Simulation summary

SnP3 in R-3m, (10-11) surface, 5.4 Å film by DFT (r2SCAN) (remark: doubtful: it includes the strain energy of another functional's geometry) => specific surface energy 0.37 J/m²